* Ni2AlSi2 (P-3m1, No. 164): HISS theoretical band gap 0.0 eV